Computed values

Si(001)/Si4O5N2 system, Si dangling bond (backed by three Si, a model of the Pb1 centre) with added S near the interface, 1.1 Å into the Si from interface 2
functional: HISS
remark: one site in one model; the site was built around H, so may be tight; a lower structure may be missing; the passivant also bonds to other atoms; not checked against measurements
passivation reaction energy (negative if exothermic) exchanging atoms with orthorhombic S8 (Fermi level at mid-gap of Si): 0.27 eV
passivation energy E_pass (H2S in, H2 out, negative = exothermic) at midgap Fermi level of Si: 0.77 eV